DFT results

r²SCAN+rVV10 predicts that the etch step (*Ge)2(*GeBr)GeBr + HF(g) → (*Ge)2(*GeBr)GeF + HBr(g) (HF replacing Br) on Ge(100)-(2×1), with one Br on each dimer atom (1.28 nm² cell) has a Ge-F distance at the transition state (a bond that the reaction forms) of 1.96 Å, a Br-H distance at the transition state (a bond that the reaction forms) of 1.55 Å, a fluorine–hydrogen separation in the transition state for the bond that breaks of 1.35 Å, a germanium–bromine separation in the transition state for the bond that breaks of 2.84 Å and a transition-state imaginary frequency ν‡ (lower limit) of 395 1/cm.